Computed values

At the r²SCAN level, HfNi6Ga (P4/mmm) shows an unscreened Drude ħω_p of 3.04 eV, a lowest plasmon energy of 13.07 eV, a −ε_1/ε_2 at 633 nm of 0.23, a fraction of incident sunlight absorbed by an opaque specimen of 39 %, a luminous transmittance T_lum for a 10 nm thin film of 17 % and a width of the photon-energy range with hyperbolic dispersion of 0.00 eV. According to r²SCAN, Ca2 Zn1 (#139) has an unscreened Drude ħω_p of 4.68 eV, a lowest principal unscreened plasma frequency of 4.63 eV, a lowest plasmon energy of 9.71 eV, a −ε_1/ε_2 at 633 nm of 1.9, a fraction of incident sunlight absorbed by an opaque specimen of 29 % and a luminous transmittance T_lum for a 10 nm thin film of 58 %. At the r²SCAN level, Al1 Ca1 Ga3 Ir1 (#51) shows an unscreened Drude ħω_p of 3.86 eV, a lowest principal unscreened plasma frequency of 3.36 eV, a lowest plasmon energy of 14.70 eV, a fraction of incident sunlight absorbed by an opaque specimen of 47 %, a luminous transmittance T_lum for a 10 nm thin film of 14 % and a width of the photon-energy range with hyperbolic dispersion of 0.00 eV. According to r²SCAN, Al1 Pd12 Ti3 (#123) has an unscreened Drude ħω_p of 2.30 eV, a lowest principal unscreened plasma frequency of 1.62 eV, a lowest plasmon energy of 21.04 eV, a −ε_1/ε_2 at 633 nm of 0.04, a fraction of incident sunlight absorbed by an opaque specimen of 37 % and a luminous transmittance T_lum for a 10 nm thin film of 12 %. At the r²SCAN level, Al1 Ga4 Zn7 (#164) shows an unscreened Drude ħω_p of 10.27 eV, a lowest principal unscreened plasma frequency of 9.28 eV, a lowest plasmon energy of 13.38 eV, a −ε_1/ε_2 at 633 nm of 1.7, a fraction of incident sunlight absorbed by an opaque specimen of 12 % and a luminous transmittance T_lum for a 10 nm thin film of 11 %. According to r²SCAN, HfCoPdGa (F-43m) has an unscreened Drude ħω_p of 3.58 eV, a lowest plasmon energy of 14.48 eV, a fraction of incident sunlight absorbed by an opaque specimen of 50 %, a luminous transmittance T_lum for a 10 nm thin film of 27 % and an avg. Im ε_inter for λ from 800 to 2500 nm of 24. According to r²SCAN, Co2PtSb6 (P-31m) has an unscreened Drude ħω_p of 3.52 eV, a lowest principal unscreened plasma frequency of 3.26 eV, a lowest plasmon energy of 16.83 eV, a fraction of incident sunlight absorbed by an opaque specimen of 44 %, a luminous transmittance T_lum for a 10 nm thin film of 11 % and a width of the photon-energy range with hyperbolic dispersion of 0.00 eV. According to r²SCAN, Ca3 In3 Zn2 (#63) has an unscreened Drude ħω_p of 3.69 eV, a lowest principal unscreened plasma frequency of 2.77 eV, a lowest plasmon energy of 11.13 eV, a −ε_1/ε_2 at 633 nm of 0.47, a fraction of incident sunlight absorbed by an opaque specimen of 39 % and a luminous transmittance T_lum for a 10 nm thin film of 27 %. At the r²SCAN level, Al8 Ca3 La1 (#160) shows an unscreened Drude ħω_p of 4.19 eV, a lowest principal unscreened plasma frequency of 3.90 eV, a lowest plasmon energy of 13.17 eV, a −ε_1/ε_2 at 633 nm of 0.24, a fraction of incident sunlight absorbed by an opaque specimen of 35 % and a luminous transmittance T_lum for a 10 nm thin film of 20 %. According to r²SCAN, La1 Mg1 Pd1 Si2 (#119) has an unscreened Drude ħω_p of 3.92 eV, a lowest principal unscreened plasma frequency of 3.57 eV, a lowest plasmon energy of 14.82 eV, an interband threshold energy E_ib of 0.34 eV, a fraction of incident sunlight absorbed by an opaque specimen of 50 % and a luminous transmittance T_lum for a 10 nm thin film of 29 %. According to r²SCAN, Cr8 In1 Ta3 (#156) has an unscreened Drude ħω_p of 2.73 eV, a lowest principal unscreened plasma frequency of 2.35 eV, a lowest plasmon energy of 20.37 eV, a fraction of incident sunlight absorbed by an opaque specimen of 38 %, a luminous transmittance T_lum for a 10 nm thin film of 12 % and a width of the photon-energy range with hyperbolic dispersion of 0.00 eV. According to r2SCAN+rVV10, Ba2NiRh (R3m) has an unscreened Drude ħω_p of 2.19 eV, a lowest principal unscreened plasma frequency of 1.52 eV, a lowest plasmon energy of 6.71 eV, a fraction of incident sunlight absorbed by an opaque specimen of 52 %, a luminous transmittance T_lum for a 10 nm thin film of 33 % and a width of the photon-energy range with hyperbolic dispersion of 0.00 eV. According to r²SCAN, V9Mn2 (C2/m) has an unscreened Drude ħω_p of 4.93 eV, a lowest principal unscreened plasma frequency of 4.62 eV, a lowest plasmon energy of 10.71 eV, a fraction of incident sunlight absorbed by an opaque specimen of 36 %, a luminous transmittance T_lum for a 10 nm thin film of 14 % and a width of the photon-energy range with hyperbolic dispersion of 0.00 eV. According to r²SCAN, Al1 Ga2 La8 (#12) has an unscreened Drude ħω_p of 2.33 eV, a lowest principal unscreened plasma frequency of 1.86 eV, a lowest plasmon energy of 10.62 eV, a −ε_1/ε_2 at 633 nm of 0.32, a fraction of incident sunlight absorbed by an opaque specimen of 33 % and a luminous transmittance T_lum for a 10 nm thin film of 18 %. According to r²SCAN, Mo6 S8 Tl1 (#148) has an unscreened Drude ħω_p of 1.41 eV, a lowest plasmon energy of 21.82 eV, a fraction of incident sunlight absorbed by an opaque specimen of 63 %, a luminous transmittance T_lum for a 10 nm thin film of 32 %, a width of the photon-energy range with hyperbolic dispersion of 0.00 eV and an avg. Im ε_inter for λ from 800 to 2500 nm of 7.2. At the r²SCAN level, B2 Mo1 Ta2 (#127) shows an unscreened Drude ħω_p of 3.35 eV, a lowest principal unscreened plasma frequency of 3.06 eV, a lowest plasmon energy of 23.68 eV, a fraction of incident sunlight absorbed by an opaque specimen of 43 %, a luminous transmittance T_lum for a 10 nm thin film of 21 % and a width of the photon-energy range with hyperbolic dispersion of 0.00 eV.